DFT results

| formula | space group | method | shear modulus μ [GPa] | Young modulus [GPa] | observed |
|---|---|---|---|---|---|
| RbSb | P2_12_12_1, #19 | r2SCAN+rVV10 | 6 | 16 | - |
| RuGd2O5 | Pnma, #62 | r2SCAN meta-GGA | 54 | 144 | - |
| HfMnO3 | R-3, #148 | r2SCAN meta-GGA | 55 | 148 | - |
| FeMgLi2O4 | C222_1, #20 | r2SCAN+U | 93 | 223 | - |
| MnNiLa2O6 | P2_1/m, #11 | r2SCAN+U | 84 | 214 | - |
| Fe2Ni3TeO9 | P3c1, #158 | r2SCAN+U | 82 | 214 | - |
| SnPbBa | P-3m1, #164 | r2SCAN+rVV10 | 20 | 50 | - |
| Mn4FeGe | Cmmm | r2SCAN meta-GGA | 58 | 147 | - |
| Al2Pt5La | I4/mmm, #139 | r2SCAN meta-GGA | 46 | 125 | - |
| ZnMgGe2As4 | I-4, #82 | r2SCAN+rVV10 | 35 | 89 | - |
| Mn2CoZnMgLiO8 | Cmc2_1, #36 | r2SCAN+U | 79 | 205 | - |
| EuCo2C2 | I4/mmm | r2SCAN meta-GGA | 90 | 227 | - |
| MnHf5Sb2 | I4/mcm, #140 | r2SCAN meta-GGA | 62 | 158 | - |
| Ti3MnN4 | Pm-3m, #221 | GGA-PBEsol | 184 | 454 | - |
| Zn3PoO6 | R3, #146 | r2SCAN meta-GGA | 48 | 131 | - |
| IrBa2HO3 | Immm, #71 | r2SCAN meta-GGA | 51 | 133 | - |
| Fe3O4 | I4_1/amd, #141 | r2SCAN+U | 61 | 165 | Fe3O4 (cubic, Fd-3m): Young's modulus 230 GPa (polycrystal, 293 K); Fe3O4 (magnetite, inverse spinel, Fd-3m): shear modulus 60.3 GPa (single crystal, VRH average from single-crystal constants, GHz ultrasonic interferometry) |
| SrO2 | C2/c, #15 | r2SCAN meta-GGA | 33 | 87 | - |
| InAgS2 | P2_1/m, #11 | r2SCAN meta-GGA | 16 | 41 | - |
| ZnHgI2 | I-4m2, #119 | r2SCAN meta-GGA | 6 | 15 | - |
| RuNi2Li3O6 | C2, #5 | r2SCAN+U | 83 | 208 | - |
| Al3CuMn2 | P4/mmm, #123 | r2SCAN meta-GGA | 75 | 183 | - |
| CdK4AsP | R3m, #160 | r2SCAN meta-GGA | 8 | 21 | - |
| Al2Mn4Ni5Be2Ge5O24 | P1, #1 | r2SCAN meta-GGA | 70 | 185 | - |